Relaxed structures from a DFT study of Ti at the Σ13 (510)[001] symmetric tilt grain boundary in fcc Al

They can include metastable forms and reference structures, such as a clean host or a free molecule. Learned potentials proposed many of the starting structures, and made any amorphous part.

A periodic cell (Al203Ti), relaxed in r2SCAN with the first 30 atoms held:
204
Lattice="11.984 0 0 0 10.1844 0 0 0 27.3918" pbc="T T T"
Al 0.999 0.685 0.149
Al 4.993 0.685 0.149
Al 8.988 0.685 0.149
Al 0.999 6.846 0.127
Al 4.993 6.846 0.127
Al 8.988 6.846 0.127
Al 2.996 8.912 0.15
Al 6.991 8.912 0.15
Al 10.985 8.912 0.15
Al 2.996 4.814 0.486
Al 6.991 4.814 0.486
Al 10.985 4.814 0.486
Al 0.999 2.981 1.488
Al 4.993 2.981 1.488
Al 8.988 2.981 1.488
Al 2.996 0.987 1.898
Al 6.991 0.987 1.898
Al 10.985 0.987 1.898
Al 2.996 7.18 25.396
Al 6.991 7.18 25.396
Al 10.985 7.18 25.396
Al 0.999 9.129 25.543
Al 4.993 9.129 25.543
Al 8.988 9.129 25.543
Al 2.996 1.047 25.821
Al 6.991 1.047 25.821
Al 10.985 1.047 25.821
Al 0.999 3.084 26.283
Al 4.993 3.084 26.283
Al 8.988 3.084 26.283
Al 0.998 9.093 2.156
Al 4.994 9.089 2.152
Al 8.987 9.09 2.152
Al 2.995 7.155 2.316
Al 6.99 7.156 2.321
Al 10.988 7.157 2.315
Al 4.991 5.331 2.748
Al 8.987 5.331 2.746
Al 0.997 5.329 2.754
Al 2.997 3.384 3.306
Al 6.991 3.383 3.303
Al 10.986 3.383 3.306
Al 0.994 1.354 3.783
Al 4.989 1.351 3.78
Al 8.989 1.35 3.782
Al 2.996 9.536 4.103
Al 6.99 9.536 4.098
Al 10.984 9.536 4.105
Al 0.996 7.587 4.431
Al 4.993 7.586 4.431
Al 8.985 7.587 4.428
Al 2.994 5.684 4.811
Al 6.987 5.683 4.811
Al 10.986 5.685 4.81
Al 0.996 3.746 5.249
Al 4.99 3.746 5.247
Al 8.984 3.746 5.247
Al 2.991 1.769 5.67
Al 6.988 1.768 5.662
Al 10.986 1.768 5.672
Al 4.991 9.965 6.045
Al 8.983 9.967 6.047
Al 0.993 9.963 6.052
Al 2.994 7.997 6.423
Al 6.988 7.999 6.412
Al 10.98 7.999 6.422
Al 0.995 6.055 6.823
Al 4.987 6.057 6.817
Al 8.987 6.059 6.817
Al 2.989 4.12 7.217
Al 6.986 4.117 7.21
Al 10.984 4.12 7.216
Al 0.991 2.174 7.62
Al 4.988 2.174 7.613
Al 8.981 2.174 7.618
Al 2.993 0.202 7.989
Al 6.986 0.195 7.978
Al 10.975 0.203 7.991
Al 0.989 8.4 8.372
Al 4.976 8.395 8.369
Al 8.99 8.395 8.372
Al 2.975 6.42 8.813
Al 6.986 6.43 8.769
Al 10.991 6.42 8.812
Al 0.99 4.493 9.236
Al 4.988 4.493 9.226
Al 8.979 4.491 9.229
Al 2.976 2.608 9.605
Al 6.984 2.576 9.569
Al 10.989 2.603 9.606
Al 0.988 0.624 9.923
Al 4.974 0.636 9.924
Al 8.989 0.638 9.924
Al 2.976 8.807 10.263
Al 6.982 8.814 10.251
Al 10.985 8.807 10.268
Al 4.977 6.773 10.734
Al 8.984 6.774 10.742
Al 0.992 6.747 10.813
Al 6.985 4.844 11.242
Al 2.97 4.842 11.354
Al 10.991 4.84 11.35
Al 4.986 3.034 11.705
Al 8.976 3.032 11.707
Al 6.981 1.081 11.846
Al 0.988 3.051 11.758
Al 2.98 1.095 11.851
Al 10.983 1.092 11.853
Al 0.986 9.166 12.124
Al 4.989 9.173 12.114
Al 8.967 9.171 12.115
Al 6.974 7.133 12.576
Al 3.021 7.176 12.576
Al 10.955 7.174 12.574
Ti 0.999 5.32 13.708
Al 0.984 1.263 13.841
Al 4.991 1.286 13.848
Al 8.965 1.286 13.849
Al 3 3.309 13.832
Al 10.963 3.314 13.83
Al 6.975 3.351 13.821
Al 6.976 9.514 13.849
Al 2.992 9.535 13.85
Al 10.959 9.534 13.851
Al 4.955 5.383 14.135
Al 8.997 5.379 14.124
Al 2.918 7.213 15.148
Al 11.028 7.21 15.148
Al 6.977 7.21 15.179
Al 0.984 9.218 15.596
Al 4.979 9.201 15.594
Al 8.973 9.197 15.593
Al 2.972 1.114 15.844
Al 6.978 1.104 15.846
Al 10.984 1.116 15.843
Al 0.988 3.079 15.903
Al 4.979 3.045 15.993
Al 8.982 3.049 15.989
Al 2.958 4.865 16.344
Al 11.001 4.865 16.342
Al 6.975 4.864 16.426
Al 4.956 6.794 16.948
Al 9.004 6.792 16.944
Al 0.986 6.801 16.963
Al 2.978 8.836 17.45
Al 10.977 8.837 17.449
Al 6.979 8.844 17.462
Al 0.988 0.664 17.782
Al 4.976 0.661 17.781
Al 8.983 0.662 17.78
Al 2.979 2.63 18.085
Al 6.98 2.608 18.117
Al 10.982 2.628 18.087
Al 0.987 4.516 18.458
Al 4.982 4.521 18.473
Al 8.98 4.52 18.474
Al 2.982 6.456 18.904
Al 6.979 6.459 18.91
Al 10.977 6.453 18.905
Al 0.989 8.438 19.334
Al 4.981 8.43 19.331
Al 8.98 8.427 19.333
Al 2.988 0.236 19.721
Al 6.982 0.233 19.731
Al 10.973 0.238 19.721
Al 0.992 2.208 20.09
Al 4.987 2.207 20.092
Al 8.983 2.206 20.089
Al 2.989 4.152 20.48
Al 6.985 4.152 20.481
Al 10.981 4.151 20.481
Al 0.991 6.091 20.874
Al 4.987 6.093 20.876
Al 8.979 6.091 20.876
Al 2.991 8.035 21.284
Al 6.984 8.033 21.288
Al 10.977 8.035 21.282
Al 0.995 10.008 21.665
Al 4.99 10.007 21.666
Al 8.983 10.009 21.667
Al 2.991 1.804 22.038
Al 6.988 1.803 22.044
Al 10.982 1.804 22.04
Al 0.998 3.777 22.445
Al 4.994 3.776 22.446
Al 8.987 3.774 22.447
Al 2.996 5.716 22.898
Al 6.99 5.714 22.898
Al 10.984 5.713 22.897
Al 0.998 7.63 23.254
Al 4.993 7.629 23.255
Al 8.984 7.63 23.256
Al 2.996 9.578 23.609
Al 6.989 9.579 23.612
Al 10.983 9.579 23.61
Al 1 1.397 23.948
Al 4.993 1.393 23.948
Al 8.987 1.393 23.95
Al 2.993 3.411 24.401
Al 6.988 3.411 24.403
Al 10.983 3.414 24.403
Al 1.002 5.363 24.923
Al 4.995 5.364 24.928
Al 8.99 5.362 24.925

A slab (Al203Ti), relaxed in r2SCAN with the first 30 atoms held:
204
Lattice="11.984 0 0 0 10.1844 0 0 0 39.64" pbc="T T F"
Al 2.999 7.162 18.449
Al 6.994 7.162 18.449
Al 10.988 7.162 18.449
Al 1.002 9.094 18.593
Al 4.996 9.094 18.593
Al 8.991 9.094 18.593
Al 2.999 0.992 18.834
Al 6.994 0.992 18.834
Al 10.988 0.992 18.834
Al 1.002 2.989 19.259
Al 4.996 2.989 19.259
Al 8.991 2.989 19.259
Al 2.999 4.817 20.253
Al 6.994 4.817 20.253
Al 10.988 4.817 20.253
Al 1.002 0.695 20.604
Al 4.996 0.695 20.604
Al 8.991 0.695 20.604
Al 1.002 6.855 20.649
Al 4.996 6.855 20.649
Al 8.991 6.855 20.649
Al 2.999 8.909 20.614
Al 6.994 8.909 20.614
Al 10.988 8.909 20.614
Al 1.002 3.091 21.874
Al 4.996 3.091 21.874
Al 8.991 3.091 21.874
Al 2.999 1.053 22.342
Al 6.994 1.053 22.342
Al 10.988 1.053 22.342
Al 2.991 9.675 6.608
Al 6.986 9.676 6.604
Al 10.979 9.674 6.609
Al 0.994 1.36 6.862
Al 4.99 1.363 6.862
Al 8.984 1.363 6.861
Al 2.993 3.329 7.237
Al 6.987 3.329 7.237
Al 10.982 3.328 7.238
Al 0.995 5.275 7.619
Al 4.992 5.275 7.618
Al 8.984 5.275 7.619
Al 2.994 7.259 7.936
Al 6.988 7.26 7.933
Al 10.982 7.258 7.935
Al 0.996 9.211 8.471
Al 4.992 9.213 8.468
Al 8.984 9.212 8.468
Al 2.993 1.004 8.888
Al 6.988 1.004 8.886
Al 10.982 1.004 8.889
Al 0.996 2.943 9.238
Al 4.992 2.943 9.237
Al 8.985 2.943 9.237
Al 2.994 4.891 9.609
Al 6.988 4.892 9.61
Al 10.983 4.892 9.61
Al 0.995 6.836 9.974
Al 4.99 6.837 9.973
Al 8.985 6.836 9.974
Al 2.991 8.775 10.411
Al 6.985 8.777 10.41
Al 10.979 8.775 10.411
Al 0.994 0.562 10.828
Al 4.99 0.561 10.828
Al 8.982 0.561 10.827
Al 2.993 2.54 11.215
Al 6.987 2.539 11.214
Al 10.982 2.54 11.215
Al 0.996 4.487 11.599
Al 4.99 4.487 11.599
Al 8.984 4.487 11.6
Al 2.993 6.431 11.968
Al 6.987 6.431 11.968
Al 10.982 6.431 11.968
Al 0.994 8.381 12.361
Al 4.989 8.381 12.362
Al 8.983 8.381 12.361
Al 2.991 0.164 12.755
Al 6.987 0.163 12.755
Al 10.981 0.164 12.755
Al 0.996 2.146 13.157
Al 4.99 2.145 13.157
Al 8.985 2.145 13.156
Al 2.996 4.111 13.572
Al 6.99 4.111 13.571
Al 10.985 4.11 13.571
Al 0.998 6.06 13.957
Al 4.992 6.06 13.958
Al 8.988 6.06 13.959
Al 2.995 7.995 14.334
Al 6.99 7.997 14.332
Al 10.984 7.996 14.334
Al 1 9.954 14.706
Al 4.994 9.953 14.707
Al 8.989 9.954 14.707
Al 2.998 1.757 15.092
Al 6.993 1.756 15.092
Al 10.988 1.756 15.092
Al 1.001 3.738 15.521
Al 4.997 3.737 15.523
Al 8.991 3.736 15.522
Al 2.999 5.687 15.953
Al 6.992 5.688 15.952
Al 10.988 5.687 15.953
Al 1 7.589 16.32
Al 4.994 7.59 16.322
Al 8.99 7.591 16.321
Al 2.996 9.533 16.644
Al 6.992 9.532 16.644
Al 10.987 9.533 16.645
Al 4.995 1.348 16.966
Al 8.989 1.348 16.967
Al 1 1.35 16.964
Al 2.998 3.385 17.446
Al 6.992 3.386 17.447
Al 10.987 3.385 17.447
Al 1.001 5.338 18.013
Al 4.995 5.338 18.01
Al 8.991 5.338 18.009
Al 1.001 9.128 22.608
Al 4.998 9.129 22.619
Al 8.99 9.13 22.62
Al 2.996 7.179 22.773
Al 6.993 7.188 22.777
Al 10.986 7.182 22.775
Al 0.999 5.367 23.238
Al 4.997 5.371 23.226
Al 8.989 5.371 23.228
Al 6.994 3.416 23.739
Al 2.996 3.42 23.75
Al 10.988 3.419 23.751
Al 1.002 1.395 24.19
Al 4.994 1.396 24.207
Al 8.994 1.394 24.208
Al 3.001 9.578 24.533
Al 10.99 9.58 24.532
Al 6.996 9.587 24.554
Al 1.005 7.633 24.887
Al 4.998 7.635 24.905
Al 8.993 7.635 24.906
Al 3.002 5.72 25.261
Al 6.993 5.713 25.257
Al 10.986 5.722 25.261
Al 1.002 3.776 25.708
Al 4.989 3.772 25.711
Al 9 3.773 25.71
Al 2.992 1.787 26.114
Al 6.993 1.793 26.104
Al 10.995 1.788 26.114
Al 1.001 10.005 26.476
Al 4.989 10.003 26.495
Al 8.995 10.002 26.496
Al 2.983 8.046 26.877
Al 6.992 8.028 26.869
Al 11.002 8.048 26.877
Al 1.003 6.101 27.269
Al 4.985 6.089 27.283
Al 9 6.09 27.281
Al 2.993 4.136 27.683
Al 6.995 4.136 27.673
Al 10.995 4.139 27.682
Al 1.002 2.168 28.076
Al 4.99 2.175 28.066
Al 8.995 2.175 28.067
Al 6.993 0.225 28.426
Al 2.97 0.235 28.466
Al 11.017 0.238 28.464
Al 4.989 8.443 28.826
Al 8.993 8.446 28.826
Al 1 8.48 28.844
Al 2.993 6.481 29.237
Al 6.993 6.457 29.247
Al 10.995 6.481 29.235
Al 1.001 4.547 29.64
Al 4.993 4.531 29.69
Al 8.995 4.529 29.692
Al 2.987 2.562 30.036
Al 6.993 2.592 30.046
Al 10.996 2.568 30.035
Al 5.022 0.628 30.4
Al 8.962 0.623 30.399
Ti 1 0.646 30.464
Al 2.993 8.874 30.755
Al 6.991 8.867 30.758
Al 10.991 8.88 30.754
Al 1.001 6.868 31.149
Al 4.997 6.885 31.181
Al 8.989 6.88 31.184
Al 2.982 4.906 31.724
Al 6.993 4.933 31.747
Al 11.007 4.907 31.72
Al 4.997 2.928 32.031
Al 8.992 2.929 32.029
Al 1 2.984 31.97
Al 3.042 0.998 32.339
Al 10.939 0.999 32.339
Al 6.994 1.003 32.41
Al 1 9.135 32.698
Al 4.971 9.24 32.776
Al 9.011 9.237 32.773
Al 2.999 7.305 33.01
Al 10.988 7.306 33.01
Al 6.989 7.397 33.069

A slab (Al203Ti), relaxed in r2SCAN with the first 30 atoms held:
204
Lattice="11.984 0 0 0 10.1844 0 0 0 39.64" pbc="T T F"
Al 2.999 7.162 18.449
Al 6.994 7.162 18.449
Al 10.988 7.162 18.449
Al 1.002 9.094 18.593
Al 4.996 9.094 18.593
Al 8.991 9.094 18.593
Al 2.999 0.992 18.834
Al 6.994 0.992 18.834
Al 10.988 0.992 18.834
Al 1.002 2.989 19.259
Al 4.996 2.989 19.259
Al 8.991 2.989 19.259
Al 2.999 4.817 20.253
Al 6.994 4.817 20.253
Al 10.988 4.817 20.253
Al 1.002 0.695 20.604
Al 4.996 0.695 20.604
Al 8.991 0.695 20.604
Al 1.002 6.855 20.649
Al 4.996 6.855 20.649
Al 8.991 6.855 20.649
Al 2.999 8.909 20.614
Al 6.994 8.909 20.614
Al 10.988 8.909 20.614
Al 1.002 3.091 21.874
Al 4.996 3.091 21.874
Al 8.991 3.091 21.874
Al 2.999 1.053 22.342
Al 6.994 1.053 22.342
Al 10.988 1.053 22.342
Al 2.994 9.677 6.608
Al 6.989 9.677 6.607
Al 10.982 9.677 6.606
Al 0.998 1.365 6.86
Al 4.991 1.364 6.861
Al 8.986 1.365 6.859
Al 2.994 3.332 7.238
Al 6.989 3.332 7.235
Al 10.984 3.332 7.234
Al 0.997 5.278 7.617
Al 4.992 5.277 7.618
Al 8.986 5.277 7.617
Al 2.996 7.261 7.934
Al 6.991 7.26 7.933
Al 10.985 7.26 7.931
Al 0.997 9.214 8.468
Al 4.993 9.213 8.469
Al 8.987 9.212 8.466
Al 2.994 1.005 8.887
Al 6.99 1.006 8.886
Al 10.984 1.006 8.886
Al 0.998 2.945 9.236
Al 4.993 2.945 9.237
Al 8.987 2.945 9.235
Al 2.994 4.894 9.61
Al 6.989 4.894 9.609
Al 10.984 4.894 9.608
Al 0.996 6.839 9.971
Al 4.992 6.839 9.972
Al 8.986 6.838 9.972
Al 2.992 8.777 10.408
Al 6.988 8.777 10.409
Al 10.98 8.777 10.408
Al 0.996 0.563 10.827
Al 4.99 0.563 10.828
Al 8.985 0.562 10.826
Al 2.994 2.541 11.215
Al 6.989 2.541 11.215
Al 10.982 2.541 11.214
Al 0.997 4.488 11.598
Al 4.991 4.489 11.598
Al 8.986 4.49 11.598
Al 2.993 6.432 11.967
Al 6.988 6.432 11.966
Al 10.984 6.433 11.966
Al 0.996 8.383 12.36
Al 4.99 8.382 12.36
Al 8.985 8.382 12.36
Al 2.993 0.165 12.755
Al 6.988 0.165 12.754
Al 10.982 0.165 12.754
Al 0.997 2.146 13.156
Al 4.991 2.146 13.156
Al 8.986 2.146 13.155
Al 2.997 4.112 13.57
Al 6.991 4.112 13.57
Al 10.986 4.112 13.57
Al 0.999 6.062 13.958
Al 4.993 6.061 13.958
Al 8.989 6.061 13.956
Al 2.996 7.996 14.332
Al 6.991 7.996 14.332
Al 10.986 7.997 14.332
Al 1 9.953 14.707
Al 4.995 9.953 14.707
Al 8.99 9.955 14.705
Al 2.999 1.757 15.091
Al 6.995 1.757 15.093
Al 10.988 1.757 15.092
Al 1.002 3.739 15.524
Al 4.997 3.738 15.523
Al 8.992 3.738 15.519
Al 2.999 5.689 15.954
Al 6.994 5.688 15.952
Al 10.987 5.688 15.952
Al 1 7.59 16.32
Al 4.995 7.59 16.321
Al 8.989 7.59 16.321
Al 2.997 9.531 16.643
Al 6.993 9.53 16.646
Al 10.986 9.53 16.646
Al 1 1.348 16.965
Al 4.994 1.348 16.964
Al 8.989 1.35 16.964
Al 2.998 3.386 17.447
Al 6.994 3.386 17.447
Al 10.986 3.387 17.448
Al 1 5.338 18.014
Al 4.996 5.338 18.012
Al 8.99 5.339 18.009
Al 0.998 9.132 22.61
Al 5 9.132 22.612
Al 8.991 9.132 22.619
Al 2.998 7.18 22.762
Al 6.994 7.186 22.784
Al 10.982 7.183 22.778
Al 0.995 5.369 23.22
Al 5.002 5.369 23.225
Al 8.989 5.371 23.223
Al 2.997 3.423 23.738
Al 6.992 3.42 23.748
Al 10.99 3.42 23.747
Al 1.003 1.399 24.206
Al 4.992 1.398 24.206
Al 8.991 1.387 24.205
Al 2.999 9.581 24.529
Al 6.996 9.584 24.549
Al 10.988 9.584 24.549
Al 0.998 7.634 24.881
Al 5 7.633 24.883
Al 8.99 7.634 24.905
Al 2.998 5.722 25.239
Al 6.993 5.721 25.262
Al 10.984 5.72 25.262
Al 1.002 3.786 25.702
Al 4.993 3.785 25.702
Al 8.989 3.776 25.705
Al 2.997 1.81 26.105
Al 6.989 1.798 26.113
Al 10.988 1.798 26.113
Al 1.001 10.005 26.482
Al 4.989 10.005 26.485
Al 8.987 9.998 26.494
Al 2.995 8.037 26.859
Al 6.988 8.035 26.875
Al 10.984 8.034 26.875
Al 1.004 6.104 27.264
Al 4.987 6.102 27.266
Al 8.987 6.081 27.281
Al 6.983 4.145 27.689
Al 10.993 4.144 27.688
Al 2.998 4.163 27.67
Al 0.999 2.202 28.055
Al 4.991 2.199 28.053
Al 8.987 2.187 28.063
Al 2.994 0.243 28.423
Al 6.997 0.225 28.446
Al 10.974 0.225 28.447
Al 8.985 8.425 28.83
Al 1.002 8.462 28.823
Al 4.984 8.459 28.825
Al 2.996 6.509 29.241
Al 6.989 6.472 29.252
Al 10.984 6.475 29.25
Al 8.987 4.518 29.717
Al 1.014 4.555 29.683
Al 4.977 4.556 29.681
Al 2.994 2.605 30.015
Al 6.986 2.582 30.051
Al 10.986 2.579 30.052
Al 0.996 0.623 30.382
Al 4.992 0.617 30.386
Al 8.985 0.62 30.424
Ti 2.993 8.916 30.706
Al 7.013 8.862 30.766
Al 10.957 8.86 30.763
Al 1.019 6.935 31.147
Al 4.966 6.931 31.148
Al 8.984 6.875 31.224
Al 2.997 4.932 31.748
Al 6.958 4.923 31.737
Al 11.013 4.923 31.739
Al 0.999 2.936 32.009
Al 4.991 2.937 32.011
Al 8.988 2.915 32.053
Al 2.99 1.04 32.315
Al 6.978 0.961 32.41
Al 10.992 0.963 32.409
Al 0.996 9.214 32.695
Al 4.988 9.209 32.695
Al 8.984 9.185 32.809
Al 2.994 7.299 33.015
Al 6.935 7.35 33.033
Al 11.034 7.353 33.03

A slab (Al203Ti), relaxed in r2SCAN with the first 30 atoms held:
204
Lattice="11.984 0 0 0 10.1844 0 0 0 39.64" pbc="T T F"
Al 2.999 7.162 18.449
Al 6.994 7.162 18.449
Al 10.988 7.162 18.449
Al 1.002 9.094 18.593
Al 4.996 9.094 18.593
Al 8.991 9.094 18.593
Al 2.999 0.992 18.834
Al 6.994 0.992 18.834
Al 10.988 0.992 18.834
Al 1.002 2.989 19.259
Al 4.996 2.989 19.259
Al 8.991 2.989 19.259
Al 2.999 4.817 20.253
Al 6.994 4.817 20.253
Al 10.988 4.817 20.253
Al 1.002 0.695 20.604
Al 4.996 0.695 20.604
Al 8.991 0.695 20.604
Al 1.002 6.855 20.649
Al 4.996 6.855 20.649
Al 8.991 6.855 20.649
Al 2.999 8.909 20.614
Al 6.994 8.909 20.614
Al 10.988 8.909 20.614
Al 1.002 3.091 21.874
Al 4.996 3.091 21.874
Al 8.991 3.091 21.874
Al 2.999 1.053 22.342
Al 6.994 1.053 22.342
Al 10.988 1.053 22.342
Al 2.992 9.676 6.605
Al 6.988 9.673 6.606
Al 10.982 9.677 6.606
Al 0.997 1.364 6.861
Al 4.992 1.36 6.86
Al 8.985 1.363 6.861
Al 2.994 3.33 7.238
Al 6.988 3.329 7.237
Al 10.984 3.331 7.237
Al 0.997 5.276 7.617
Al 4.99 5.274 7.62
Al 8.987 5.275 7.62
Al 2.994 7.26 7.933
Al 6.99 7.258 7.935
Al 10.985 7.261 7.934
Al 0.998 9.212 8.467
Al 4.992 9.21 8.467
Al 8.986 9.211 8.467
Al 2.994 1.004 8.887
Al 6.989 1.002 8.887
Al 10.984 1.004 8.886
Al 0.998 2.945 9.237
Al 4.993 2.942 9.237
Al 8.987 2.943 9.237
Al 2.994 4.892 9.61
Al 6.989 4.892 9.61
Al 10.984 4.892 9.61
Al 0.996 6.837 9.973
Al 4.991 6.837 9.974
Al 8.986 6.838 9.974
Al 2.991 8.775 10.409
Al 6.986 8.775 10.411
Al 10.982 8.776 10.41
Al 0.995 0.561 10.827
Al 4.99 0.561 10.827
Al 8.985 0.561 10.827
Al 2.993 2.54 11.215
Al 6.988 2.538 11.214
Al 10.982 2.538 11.215
Al 0.996 4.487 11.599
Al 4.991 4.487 11.599
Al 8.986 4.487 11.599
Al 2.993 6.431 11.967
Al 6.988 6.431 11.968
Al 10.983 6.432 11.967
Al 0.995 8.382 12.36
Al 4.989 8.381 12.361
Al 8.985 8.381 12.361
Al 2.993 0.164 12.755
Al 6.987 0.164 12.755
Al 10.982 0.164 12.755
Al 0.996 2.144 13.155
Al 4.991 2.145 13.156
Al 8.985 2.145 13.157
Al 2.996 4.111 13.57
Al 6.991 4.11 13.572
Al 10.987 4.11 13.57
Al 0.998 6.061 13.958
Al 4.993 6.059 13.958
Al 8.988 6.06 13.958
Al 2.996 7.997 14.332
Al 6.99 7.995 14.334
Al 10.984 7.997 14.332
Al 0.999 9.954 14.706
Al 4.994 9.953 14.706
Al 8.989 9.953 14.706
Al 2.999 1.756 15.091
Al 6.992 1.755 15.092
Al 10.987 1.755 15.092
Al 1.002 3.738 15.521
Al 4.996 3.737 15.522
Al 8.99 3.738 15.523
Al 2.999 5.688 15.953
Al 6.993 5.687 15.953
Al 10.988 5.688 15.953
Al 1 7.591 16.321
Al 4.994 7.59 16.32
Al 8.989 7.59 16.32
Al 2.997 9.533 16.644
Al 6.992 9.531 16.644
Al 10.986 9.532 16.646
Al 1 1.349 16.965
Al 4.995 1.349 16.964
Al 8.989 1.348 16.964
Al 2.999 3.387 17.448
Al 6.993 3.385 17.445
Al 10.987 3.388 17.447
Al 1.002 5.339 18.012
Al 4.997 5.337 18.008
Al 8.99 5.338 18.01
Al 1.003 9.131 22.612
Al 4.995 9.138 22.618
Al 8.99 9.137 22.619
Al 3 7.19 22.773
Al 6.99 7.195 22.784
Al 10.982 7.192 22.774
Al 0.998 5.372 23.21
Al 4.999 5.371 23.232
Al 8.983 5.37 23.23
Al 3.001 3.421 23.733
Al 6.992 3.423 23.734
Al 10.985 3.423 23.73
Al 1.001 1.395 24.202
Al 4.996 1.393 24.204
Al 8.989 1.395 24.203
Al 2.997 9.588 24.548
Al 6.995 9.585 24.544
Al 10.99 9.587 24.549
Al 1 7.636 24.883
Al 4.995 7.642 24.898
Al 8.991 7.642 24.901
Al 2.999 5.72 25.234
Al 10.983 5.721 25.233
Al 6.991 5.722 25.264
Al 1 3.778 25.676
Al 4.996 3.78 25.697
Al 8.987 3.781 25.697
Al 2.996 1.801 26.101
Al 6.99 1.798 26.105
Al 10.984 1.803 26.101
Al 0.997 10.005 26.497
Al 4.986 10.005 26.5
Al 8.991 10.005 26.498
Al 2.987 8.033 26.876
Al 6.989 8.038 26.864
Al 10.99 8.03 26.873
Al 0.998 6.085 27.244
Al 4.987 6.09 27.264
Al 8.993 6.09 27.264
Al 6.99 4.137 27.666
Al 2.987 4.15 27.658
Al 10.994 4.151 27.658
Al 0.997 2.198 28.03
Al 4.986 2.191 28.061
Al 8.993 2.19 28.059
Al 2.984 0.233 28.433
Al 6.989 0.238 28.448
Al 10.991 0.233 28.433
Al 0.994 8.42 28.842
Al 4.989 8.436 28.823
Al 8.984 8.437 28.824
Al 6.988 6.474 29.213
Al 2.973 6.48 29.255
Al 11.003 6.479 29.255
Al 5.002 4.542 29.667
Al 8.977 4.545 29.665
Al 0.997 4.564 29.67
Al 2.987 2.605 30.026
Al 10.992 2.601 30.025
Al 6.989 2.579 30.08
Al 4.976 0.642 30.423
Al 8.999 0.64 30.421
Al 0.996 0.663 30.364
Al 2.976 8.856 30.732
Al 10.998 8.862 30.732
Al 6.987 8.883 30.767
Ti 0.994 6.879 31.228
Al 5.03 6.911 31.154
Al 8.945 6.91 31.155
Al 6.988 4.932 31.713
Al 3.042 4.956 31.653
Al 10.932 4.961 31.655
Al 0.998 3.023 31.999
Al 4.962 2.956 32.045
Al 9.019 2.954 32.045
Al 2.948 1.02 32.384
Al 6.989 0.995 32.446
Al 11.028 1.018 32.383
Al 0.996 9.26 32.673
Al 4.979 9.22 32.775
Al 8.993 9.223 32.771
Al 3.047 7.39 32.99
Al 10.925 7.395 32.991
Al 6.987 7.357 33.052
